Calculations on monoclinic Ti3AuC (space group No. 11) with DFT-r2SCAN yield an unscreened Drude ħω_p of 2.60 eV, a lowest of the three principal unscreened plasma energies of 1.83 eV, a first (lowest) plasmon energy of 13.90 eV, a total solar absorptance of an opaque surface of 46 %, a light transmittance τv of a 10 nm layer of 26 % and a hyperbolic window width of 0.00 eV.